Simulation summary

ordered Hf0.6Zr0.4C in I4/mmm
functional: SevenNet-0 (machine-learned potential)
polycrystalline shear modulus in the Voigt-Reuss-Hill approximation: 152.4 GPa
Hill-averaged Young's modulus: 380.1 GPa
elastic stiffness coefficient c11: 442.6 GPa
elastic stiffness coefficient c12: 199.7 GPa
elastic stiffness coefficient c13: 109.1 GPa
elastic stiffness coefficient c33: 533.4 GPa

ZrTi3Pt4Pd8 in I4/mmm
functional: EAM (force field)
polycrystalline shear modulus in the Voigt-Reuss-Hill approximation: 34.74 GPa
Hill-averaged Young's modulus: 97.80 GPa
ω_max(Γ) of the simulation cell: 242.9 cm-1
alloy formation enthalpy from the P4/mmm parent compounds ZrPtPd2 and TiPtPd2: -8.248 meV atom⁻¹
polycrystalline Poisson's ratio ν (Hill average): 0.407
longitudinal wave speed cL in a polycrystal: 4.275 km/s

Ag2 Cu1 In1 S4 in I-4
functional: PET-OMAD-S (machine-learned potential)
polycrystalline shear modulus in the Voigt-Reuss-Hill approximation: 10.46 GPa
Hill-averaged Young's modulus: 29.94 GPa
elastic stiffness coefficient c11: 80.71 GPa
elastic stiffness coefficient c12: 71.29 GPa
elastic stiffness coefficient c13: 68.17 GPa
elastic stiffness coefficient c33: 73.93 GPa

Rh3BSn in P4/mbm
functional: SevenNet-0 (machine-learned potential)
polycrystalline shear modulus in the Voigt-Reuss-Hill approximation: 35.03 GPa
Hill-averaged Young's modulus: 98.40 GPa
elastic stiffness coefficient c11: 214.8 GPa
elastic stiffness coefficient c12: 164.8 GPa
elastic stiffness coefficient c13: 136.8 GPa
elastic stiffness coefficient c33: 243.6 GPa

ordered Cd0.25Zn0.5Hg0.25Te in I-4
functional: SevenNet-l3i5 (machine-learned potential)
polycrystalline shear modulus in the Voigt-Reuss-Hill approximation: 15.25 GPa
Hill-averaged Young's modulus: 40.45 GPa
elastic stiffness coefficient c11: 50.47 GPa
elastic stiffness coefficient c12: 32.96 GPa
elastic stiffness coefficient c13: 33.02 GPa
elastic stiffness coefficient c33: 49.90 GPa

As2 Mg1 Ni6 P2 in Amm2
functional: MACE-MPA-0 (machine-learned potential)
polycrystalline shear modulus in the Voigt-Reuss-Hill approximation: 41.44 GPa
Hill-averaged Young's modulus: 113.3 GPa
ω_max(Γ) of the simulation cell: 338.2 cm-1
alloy formation enthalpy from the P-6m2 parent compounds MgNi6As4 and MgNi6P4: -15.17 meV atom⁻¹
polycrystalline Poisson's ratio ν (Hill average): 0.367
longitudinal wave speed cL in a polycrystal: 5.303 km/s

Fe3Ni2Pd3 in Cmmm
functional: EAM (force field)
polycrystalline shear modulus in the Voigt-Reuss-Hill approximation: 45.22 GPa
Hill-averaged Young's modulus: 123.8 GPa
ω_max(Γ) of the simulation cell: 255.6 cm-1
alloy formation enthalpy from the Cmmm parent compounds Fe3Pd5 and Fe3Ni5: 27.03 meV atom⁻¹
polycrystalline Poisson's ratio ν (Hill average): 0.369
longitudinal wave speed cL in a polycrystal: 4.724 km/s

Ba2SrIn2AsP3 in Cm
functional: MACE-MPA-0+D3(BJ) (machine-learned potential)
polycrystalline shear modulus in the Voigt-Reuss-Hill approximation: 22.45 GPa
Hill-averaged Young's modulus: 57.80 GPa
ω_max(Γ) of the simulation cell: 290.4 cm-1
alloy formation enthalpy from the C2/m parent compounds Ba2SrIn2As4 and Ba2SrIn2P4: 6.849 meV atom⁻¹
polycrystalline Poisson's ratio ν (Hill average): 0.287
longitudinal wave speed cL in a polycrystal: 3.889 km/s

Au1 Ca2 P1 in Cm
functional: hybrid DFT (HSE06)
polycrystalline shear modulus in the Voigt-Reuss-Hill approximation: 18.04 GPa
Hill-averaged Young's modulus: 46.56 GPa
polycrystalline Poisson's ratio ν (Hill average): 0.290
longitudinal wave speed cL in a polycrystal: 3.628 km/s
S-wave velocity of the polycrystalline material: 1.972 km/s
Debye temperature from elastic constants: 216.8 K

Bi1 Ir4 O12 Y1 in C2/m
functional: MACE-MPA-0 (machine-learned potential)
polycrystalline shear modulus in the Voigt-Reuss-Hill approximation: 44.10 GPa
Hill-averaged Young's modulus: 118.2 GPa
ω_max(Γ) of the simulation cell: 586.6 cm-1
alloy formation enthalpy from the P-31m parent compounds Ir2BiO6 and Ir2YO6: -1.975 meV atom⁻¹
polycrystalline Poisson's ratio ν (Hill average): 0.340
longitudinal wave speed cL in a polycrystal: 4.513 km/s

ordered In0.2Al0.8P0.2As0.8 in Cm
functional: PET-OMAD-S+D3(BJ) (machine-learned potential)
polycrystalline shear modulus in the Voigt-Reuss-Hill approximation: 34.17 GPa
Hill-averaged Young's modulus: 88.50 GPa
polycrystalline Poisson's ratio ν (Hill average): 0.295
Vickers hardness HV from an empirical formula: 5.159 GPa
longitudinal wave speed cL in a polycrystal: 5.383 km/s
S-wave velocity of the polycrystalline material: 2.902 km/s

Pt4 Ta3 V1 in Fmm2
functional: SevenNet-0 (machine-learned potential)
polycrystalline shear modulus in the Voigt-Reuss-Hill approximation: 41.51 GPa
Hill-averaged Young's modulus: 117.6 GPa
ω_max(Γ) of the simulation cell: 173.5 cm-1
alloy formation enthalpy from the Pmma parent compounds VPt and TaPt: -31.82 meV atom⁻¹
polycrystalline Poisson's ratio ν (Hill average): 0.416
longitudinal wave speed cL in a polycrystal: 4.050 km/s

ScMnRuSi2 in I-4m2
functional: PET-OMat-S (machine-learned potential)
polycrystalline shear modulus in the Voigt-Reuss-Hill approximation: 62.45 GPa
Hill-averaged Young's modulus: 164.0 GPa
elastic stiffness coefficient c11: 208.4 GPa
elastic stiffness coefficient c12: 111.6 GPa
elastic stiffness coefficient c13: 111.0 GPa
elastic stiffness coefficient c33: 230.9 GPa

Ba3LaY3O9 in R3
functional: SevenNet-l3i5 (machine-learned potential)
polycrystalline shear modulus in the Voigt-Reuss-Hill approximation: 41.45 GPa
Hill-averaged Young's modulus: 109.1 GPa
elastic stiffness coefficient c11: 164.1 GPa
elastic stiffness coefficient c12: 77.93 GPa
elastic stiffness coefficient c13: 53.59 GPa
elastic stiffness coefficient c33: 189.4 GPa

Ca1 O6 Sr5 in C2/m
functional: MACE-MPA-0 (machine-learned potential)
polycrystalline shear modulus in the Voigt-Reuss-Hill approximation: 58.31 GPa
Hill-averaged Young's modulus: 143.2 GPa
polycrystalline Poisson's ratio ν (Hill average): 0.228
longitudinal wave speed cL in a polycrystal: 5.950 km/s
S-wave velocity of the polycrystalline material: 3.531 km/s
Debye temperature from elastic constants: 452.9 K

As5 P3 in P1
functional: r2SCAN+D3(BJ)
polycrystalline shear modulus in the Voigt-Reuss-Hill approximation: 20.22 GPa
Hill-averaged Young's modulus: 50.38 GPa
mixing enthalpy (reference states: P and As, both in space group Cmce): 36.23 meV atom⁻¹
polycrystalline Poisson's ratio ν (Hill average): 0.246